Calculated properties

Within r²SCAN+rVV10, a neutral Hf-on-Sb antisite (next to 3 Hf and 3 Zr) in HfZr₃Sb₂As₂ (space group P3m1) (32-site supercell) is found to have a density of states within about 0.4 eV of the Fermi level of 0.488 states/eV per atom.
In substituting for Zn in Ta2FeIr2NiZn2 (space group P-4m2) (1 in 8) was studied in r2SCAN (remark: doubtful: it relaxed to a cell whose proportions differ from the given one's by over 8%), where its density of states within about 0.4 eV of the Fermi level equals 0.506 states/eV per atom, its spin polarisation near the Fermi level equals 13.61 %, its net spin moment of the cell equals 2.39 μB and its largest spin moment on one atom equals 1.914 μB.
Within OFR2, VSn₃S₈ (space group R3̄m) is found to have a density of states within about 0.4 eV of the Fermi level of 0.383 states/eV per atom, a spin polarisation near the Fermi level of 63.43 % and a largest spin moment on one atom of 0.971 μB.
A neutral missing Ni atom (next to 8 Ni and 4 Pt) in FePt₃Ni₁₂ (space group I4/mmm) (32-site supercell) was studied in PBEsol, where its density of states within about 0.4 eV of the Fermi level equals 1.320 states/eV per atom, its spin polarisation near the Fermi level equals -51.12 %, its net spin moment of the cell equals 23.28 μB and its largest spin moment on one atom equals 2.947 μB.
Within HSE06, In₆Se₃S₂ (space group C2/m) is found to have a density of states within about 0.4 eV of the Fermi level of 0.175 states/eV per atom.
A Zr dopant on a Ti site in TiAlN (space group I4̄m2) (1/10 substitution) was studied in HSE06, where its density of states within about 0.4 eV of the Fermi level equals 0.300 states/eV per atom.
Within rVV10, NaAuGe (space group Imm2) is found to have a density of states within about 0.4 eV of the Fermi level of 0.294 states/eV per atom.
Pt₇Cu₂ (space group P3̄1m) was studied in OFR2, where its density of states within about 0.4 eV of the Fermi level equals 1.108 states/eV per atom.
A N dopant on a C site in Hf₄C₂AsTe (space group P6̄m2) (1/8 substitution) was studied in r2SCAN, where its density of states within about 0.4 eV of the Fermi level equals 0.254 states/eV per atom.
A Pd dopant on a Si site in yttrium disilicide (space group P6/mmm) (1/16 substitution) was studied in r²SCAN+SOC, where its density of states within about 0.4 eV of the Fermi level equals 0.407 states/eV per atom.
A neutral missing Au atom in Mg₃Y₃Au₂Cu (space group P31m) (27-site supercell) was studied in HSEsol, where its density of states within about 0.4 eV of the Fermi level equals 0.625 states/eV per atom.
Within r2SCAN, a neutral Ge-on-Cu antisite (5-fold site) in Ca2Cu3ZnGe4 (space group P-4m2) (30-atom cell) is found to have a density of states within about 0.4 eV of the Fermi level of 0.287 states/eV per atom.